Calculated properties

## FeCo4Al (C2/m, #12), (310) surface plane
r2SCAN results
E_surf: 2.32 J/m^2

## NaSrAu2In2 (Pmn2_1, #31)
r2SCAN results
density: 8.18 g cm⁻³
decomposition energy (negative if stable): -8 meV/atom
E_coh: 3.00 eV per atom
N(E_F): 0.40 per eV per atom

## ScRuSi (P-62m, #189), face: (1 0 1)
PBEsol results
minimum surface energy among terminations of the (101) plane: 2.00 J/m^2
(101) work function for the energetically most favorable termination: 2.83 eV

## praseodymium indate perovskite
HSE06 results
remark: 4f levels left out
calculated min. direct gap: 4.28 eV
calculated electronic band gap E_g with SOC included: 4.28 eV

## BaGdO2 (R-3m, #166), (10-17) surface plane
r²SCAN+rVV10 results
E_surf: 0.78 J/m^2

## Be2PbGeP4 (I-4, #82)
r2SCAN results
formation energy per atom: -0.20 eV per atom

## chalcopyrite CuAlSe2 (I-42d)
DD-RSH-CAM results
calculated DD-RSH-CAM band gap: 3.08 eV
measured: band gap = 2.65 eV (chalcopyrite, 110 K)

## nickel orthotitanate (Ni2TiO4) (Fd-3m, #227), Vac_Ni× defect, at the Ni-rich extreme
r²SCAN+U results
formation energy E_f: 4.55 eV

## La3Mo4O16F (P-1, #2)
r2SCAN results
atomic volume: 15.5 Å^3/atom

## Mg2In2Se5 (P-3m1, #164)
r²SCAN+rVV10 results
shear modulus G: 18 GPa
modulus of elasticity: 46 GPa

## Li2Mn3Si3O10 (C2/c)
r²SCANh results
formation energy per atom: -2.63 eV per atom

## CuV4O11 (Cm, #8)
r²SCAN+U+rVV10 results
remark: the magnetic order is undecided
magnetization M: 0.06 μB per atom

## InAlSe3 (P61)
r²SCAN+rVV10 results
density: 4.73 g cm⁻³
decomposition energy (negative if stable): -13 meV/atom
E_coh: 3.74 eV per atom

## Heusler TbPd2Sn, (110) surface plane
r2SCAN results
E_surf: 1.04 J/m^2

## CuIn3As2Se2 (P-4m2)
r²SCAN+rVV10 results
shear modulus G: 25 GPa
modulus of elasticity: 67 GPa

## Ti10WMoC6 (Cm, #8), non-spin-polarized
r2SCAN results
formation energy per atom: -0.68 eV per atom

## Ca6GaN5 (P6_3/mcm, #193)
r²SCAN+rVV10 results
magnetization M: 0.00 μB per atom

## Cr3B4 (Immm, #71)
PBEsol results
magnetization M: 0.00 μB per atom

## palladium(II) sulfite (PdSO3) (C2/m, #12), (010) surface plane
r²SCAN+rVV10 results
E_surf: 0.16 J/m^2

## LiHf4Se8 (R-3m, #166)
r²SCAN+rVV10 results
atomic volume: 23.9 Å^3/atom

## barium metaantimonate (BaSb2O6) (P-31m, #162)
r2SCAN results
density: 5.56 g cm⁻³
decomposition energy (negative if stable): -155 meV/atom
E_coh: 4.76 eV per atom

## La2Pt3Sn5 (Cmc2_1, #36)
r2SCAN results
density: 10.49 g cm⁻³
decomposition energy (negative if stable): 30 meV/atom
E_coh: 4.99 eV per atom
N(E_F): 0.23 per eV per atom

## K5(CN2)3 (Im-3m, #229)
r2SCAN results
remark: the magnetic order is undecided
largest site-resolved magnetic moment: 0.07 μ_B
μ_0M: 0.05 T
magnitude of the spin polarisation of the Fermi-level density of states: 100 %

## monoclinic aluminum orthoniobate, Vac_O× defect
r²SCAN+rVV10 results
change in total cell magnetization due to one vacancy: 0.00 μ_B

## lanthanum(III) tungstate (La2W3O12) (C2/c, #15)
HSE06 results
calculated min. direct gap: 5.43 eV

## NaFe6Ge6 (Immm)
r2SCAN results
shear modulus G: 82 GPa
modulus of elasticity: 200 GPa

## BaV2O6 (C222)
HSE06 results
calculated band-gap energy: 4.31 eV

## Ca3Mg7Pd4 (C2/m, #12)
r²SCAN+rVV10 results
density: 3.92 g cm⁻³
decomposition energy (negative if stable): 28 meV/atom
E_coh: 3.11 eV per atom
N(E_F): 0.43 per eV per atom

## K2SrIn7 (Cmcm, #63)
r2SCAN results
magnetization M: 0.00 μB per atom

## Bi2SeS2 (Pnma, #62), Vac_Bi× defect
r²SCAN+rVV10 results
change in total cell magnetization due to one vacancy: 1 μ_B

## Tl2VO3 (Cmc2_1, #36)
r²SCAN+U results
remark: the magnetic order is undecided
magnetization M: 0.08 μB per atom

## sphalerite-type cadmium(II) telluride
r2SCAN results
formation energy per atom: -0.57 eV per atom
measured: formation enthalpy = -92.5 kJ/mol, or -0.479 eV/atom (single crystal, 298 K)